Formula; Symmetry; Method; Remark; Formation energy per atom [eV atom⁻¹]
Hf2V3NbN6; P-6m2; PBEsol; -; -1.34
tetragonal ordered Hf0.5Zr0.5Ag; P4mm; MACE-MPA-0 (machine-learned potential); doubtful: it relaxed to a cell whose proportions differ from the given one's by over 8%; -0.13
orthorhombic Al4C2MnV3Y2; Fmmm; PBEsol; not the ground state; -0.35
monoclinic PbPdS4; C2/m; r2SCAN+rVV10; -; -0.26
orthorhombic SnTi2; Cmmm; r2SCAN+rVV10; -; -0.37
hexagonal CaGe2Si2; P63/mmc; LDA; -; -0.16
VMo; Imma; MACE-MPA-0 (machine-learned potential); -; -0.13
LiTlRuH6; P312; SCAN; doubtful: it includes the strain energy of another functional's geometry; -0.01
tetragonal BiHMgSr; P4/nmm; LDA; doubtful: it includes the strain energy of another functional's geometry; -0.68
tetragonal ordered BaI0.5Br1.5; P-4m2; rVV10; -; -2.43
tetragonal Ag2Ba2Br2SeTe; P4mm; PBEsol; -; -1.35
monoclinic LiSn3Ti6Zn2; C2/m; r²SCAN; -; -0.28
Ti4Ta4Se3S; I4mm; rVV10; -; -0.76
rhombohedral AuBa2N; R3m; SCAN; doubtful: it includes the strain energy of another functional's geometry; -0.74
tetragonal BGa4Sb5; I-4; r²SCAN; -; -0.08
RbNaO; F-43m; SevenNet-0 (machine-learned potential); -; -0.95